Simulation summary

compound & space group & case & functional & result \\
\hline
In$_4$SbAs$_3$Sn$_4$S$_4$ & R3m & - & GGA-PBEsol & enthalpy of formation -0.2 eV/atom \\
AgCu$_4$ & C2/m & - & r²SCAN & a-axis lattice constant 8.254 Å; cell parameter along the b axis 3.696 Å; lattice constant c 5.846 Å \\
ordered Ba$_{0.5}$Sr$_{0.5}$Te(110) & P4/mmm & 10.2 Å slab & r²SCAN & surface energy σ 0.3 J m-2 \\
Zr3Nb2CN4 & Cm & Hf substituting for Nb (next to 3 C and 3 N), 1 in 6 & r²SCAN & a-axis lattice constant 5.572 Å; cell parameter along the b axis 3.218 Å; lattice constant c 13.21 Å; average distance from the dopant site to its 6 nearest neighbors 2.257 Å; lattice volume change on a per-atom basis 0.641 % \\
Pb$_4$Cd$_2$Se$_5$Te(10$\bar{1}$0) & P$\bar{3}$m1 & 7.4 Å slab & r²SCAN & calculated band gap E$_g$ 1.0 eV \\
CaIn2As2O7 & R32 & S substituting for O (2-fold site), 14.3% S & HSE & a-axis lattice constant 5.405 Å; lattice constant c 27.68 Å; average distance from the dopant site to its 2 nearest neighbors 2.358 Å; lattice volume change on a per-atom basis 9.705 % \\
CrRh & P4/mmm & - & LDA & D(E) averaged from about 0.2 eV below to about 0.2 eV above E$_F$ 0.917 states/eV per atom; average v$_F$ 4.223 10⁵ m/s \\
WO3 & P212121 & Mo substituting for W, 1 in 8 & GGA-PBEsol & average distance from the dopant site to its 6 nearest neighbors 1.921 Å \\
FeIrO$_4$ & I4$_1$md & point defect V$_{Ir}^{0}$, 24-atom supercell & GGA-PBEsol & average outward displacement of the defect's nearest neighbors 0.116 Å; maximum host-atom displacement Δr$_{max}$ 0.205 Å \\
SrTeF$_6$(010) & C2/m & 9.5 Å slab & r²SCAN & electron affinity χ 2.8 eV \\
Mn$_6$Co$_2$Al$_7$Ge & Amm2 & short dopant–dopant distance & GGA-PBEsol & D(E) averaged from about 0.4 eV below to about 0.4 eV above E$_F$ 0.557 states/eV per atom; spin polarization around the Fermi energy -33.97 %; M$_{tot}$ per cell 25.98 Bohr magnetons; maximum site-projected spin moment 2.262 Bohr magnetons; pair interaction energy (negative = attractive) 0.254 eV \\
Hf2Ti2Ni4SiGe3 & Cm & - & HSE & enthalpy of formation -0.8 eV/atom \\
TiMoCo$_6$ & Pmm2 & point defect Mo$_{Ti}^{0}$, 32-atom simulation cell, with respect to the elemental phases & MACE-MPA-0 (machine-learned potential) & ΔE$_f$ 0.8 eV \\
Ca5ZnIn4 & - & (110) film, about 8 Å thick, with Tl for the outermost In & GGA-PBEsol & work function Φ 3.4 eV \\
IrPdSi$_2$(010) & P2$_1$/m & 10.5 Å slab & optB88-vdW & D(E) averaged from about 0.2 eV below to about 0.2 eV above E$_F$ 0.377 states/eV per atom \\
InAl3P3Sb & R3m & (11-20) surface, 6.1 Å film & HSE & ionisation energy 5.5 eV \\